r²SCAN predicts that monoclinic NiPt3Si4 (P2_1/m, monoclinic) has a volumetric expansion from zero-point vibrations relative to the static lattice of 0.45 % of volume, a mean atomic volume V_at (T = 300 K) of 14.46 Å³ per atom, a ρ(300 K) of 10.85 g/cm^3, a static bulk modulus of 188 GPa, a bulk modulus (0 K) of 184 GPa and a bulk modulus (300 K) of 180 GPa.

r²SCAN predicts that cubic Ru4Sb12Sr (Im-3, cubic) has a volumetric expansion from zero-point vibrations relative to the static lattice of 0.31 % of volume, a mean atomic volume V_at (T = 300 K) of 24.30 Å³ per atom, a ρ(300 K) of 7.85 g/cm^3, a static bulk modulus of 100 GPa, a bulk modulus (0 K) of 98 GPa and a bulk modulus (300 K) of 96 GPa.